First-principles data

Task: estimate the r²SCAN-D4//PBE0-D3(BJ) result for the gas-phase reaction Hf(NMe2)3(NiPr2) → Hf(NHiPr)(NMe2)3 + propene (remark: not checked against measurements).
Answer: molar enthalpy of reaction, Δ_rH_m, at 298 K 69.7 kJ mol⁻¹